formula & space group & theory & lowest optical phonon at the zone centre (negative if imaginary) [cm⁻¹] \\
\hline
Cu4SrBa & P6/mmm & PET-OMat-S (machine-learned potential) & 71.65 \\